Calculated properties

| crystal | symmetry | case | method | remark | result |
|---|---|---|---|---|---|
| delta-Al3Ni2 | P-3m1 | Mo substituting for Ni, 1 in 12 | HSE06 | - | density of states within about 0.4 eV of the Fermi level 0.273 states/eV per atom |
| Sc4CN | C2/m | - | r2SCAN+D3(BJ) | - | energy of formation -1.09 eV/atom |
| MnCo2Ga3(110) slab | P4/mmm | thickness t = 5.9 Å | HSEsol | doubtful: the run may have ended in a false, metastable or unconverged electronic or spin state | net moment 1.08 μB/atom |
| fluorite-type PtSn2 | Fm-3m | Pt-site In, substitution level 1/8 | r²SCAN | doubtful | density of states within about 0.4 eV of the Fermi level 0.438 states/eV per atom |